According to HSE, the (110) surface of rubidium silver carbide RbAgC$_{2}$ (P4/mmm, no. 123) (18.9 Å thin film) has a theoretical band-gap energy of 3.57 eV.
At the TPSSh level, the rubidium technetium oxide Rb$_{3}$TcO$_{4}$ (I$\bar{4}$2m, no. 121) shows a theoretical band-gap energy of 1.82 eV.
At the HSE level, a (10$\bar{1}$0)-cut slab of manganese aluminum oxide Mn$_{2}$AlO$_{6}$ (roughly 8 angstroms thick, using the ordered phase's crystallographic axes, outermost manganese atoms replaced by iron) (remark: doubtful) shows a theoretical band-gap energy of 0.83 eV.
According to HSE, the (10-10) surface of SrPt3Si2 (P63/mmc) (10.9 Å film) has a theoretical band-gap energy of 0.00 eV.
At the HSE level, the (001) surface of indium rhodium oxide InRhO$_{3}$ (Pnma, no. 62) (10.5 Å thin film) shows a theoretical band-gap energy of 2.02 eV.
According to HSE03, the (110) surface of intermetallic TaNb$_{2}$W$_{3}$ (P4/mmm, no. 123) (9.1 Å thin film) has a theoretical band-gap energy of 0.00 eV.
At the HSE level, La2Pd2O5 (P42/m) shows a theoretical band-gap energy of 2.90 eV.
According to HSE03+SOC, the cesium lithium lead selenide CsLiPbSe$_{2}$ (C2/m, no. 12) has a theoretical band-gap energy of 1.81 eV.